When an inhibitor layer of benzoic acid (bound by PhCOOH → C7H5O2* + ½ H2) on bare Cu(111) (1.48 nm² cell, 0.7 molecules per nm²) is calculated with r2SCAN+rVV10, the mean surface-adsorbate O-Cu bond length is 1.95 Å, the mean Bader (QTAIM) charge of a molecule's largest adsorbed fragment is -0.66 e and the supercell dipole moment change from the uninhibited surface, positive when the positive end points to the vacuum is 0.37 e Å.